Formula; Symmetry; Functional; Remark; Result
half-Heusler LiZnAs; F-43m; GGA-PBE; -; Γ-point frequency of the computational cell's topmost phonon branch 354.1 cm-1
monoclinic ordered Sn0.5Si0.5Ge2N4; Pm; r²SCAN; -; "Γ-point frequency of the computational cell's topmost phonon branch 957.0 cm-1; formation energy referenced to the P21/m phases of SnGe2N4 and SiGe2N4 50.10 meV per atom"
monoclinic Li3PSeS3; Cm; r²SCAN; -; "Γ-point frequency of the computational cell's topmost phonon branch 533.4 cm-1; formation energy referenced to the I-42m phases of Li3PS4 and Li3PSe4 2.675 meV per atom"
tetragonal SrMgSnZrO6; I-4; MACE-MPA-0 (machine-learned potential); -; Γ-point frequency of the computational cell's topmost phonon branch 770.0 cm-1
orthorhombic Ti2N2S; Cmc21; GGA-PBE; -; Γ-point frequency of the computational cell's topmost phonon branch 762.1 cm-1
cubic ordered In0.75Ga0.25Sb; P-43m; GGA-PBE; doubtful; Γ-point frequency of the computational cell's topmost phonon branch 163.6 cm-1
tetragonal ordered CsI0.5Br0.5; P4/mmm; GGA-PBE; -; "Γ-point frequency of the computational cell's topmost phonon branch 71.99 cm-1; formation energy referenced to the Pm-3m phases of CsBr and CsI 12.66 meV per atom"
trigonal Mg3SiGe2N6; P31m; GGA-PBE; -; "Γ-point frequency of the computational cell's topmost phonon branch 969.1 cm-1; formation energy referenced to the P3m1 phases of MgGeN2 and MgSiN2 -7.252 meV per atom"
orthorhombic AgBF4 (silver tetrafluoroborate); Cmcm; PET-MAD-S 1.6+D3(BJ) (machine-learned potential); -; Γ-point frequency of the computational cell's topmost phonon branch 1052 cm-1
Si5Ge3; P-43m; PET-OMat-S (machine-learned potential); -; "Γ-point frequency of the computational cell's topmost phonon branch 456.3 cm-1; mixing energy relative to Ge and Si in the Fd-3m structure 21.33 meV per atom"